First-principles data

monoclinic hafnium dioxide (#14), N-H pair (N(O)–H(i)), O site, CN = 3 (Hf), d_avg = 2.08 Å, M = 1 μB (q = +3), 0 μB (q = +2), metastable at q = +2 | DD-r2SCAN (remark: one charge is never the lowest (negative U); it has rearranged away from the named sites; the pair isn't bound at some charges; such barriers missed their lab check, and real ones can be far lower) | Marcus barrier for electron capture in charge state +3: 1.07 eV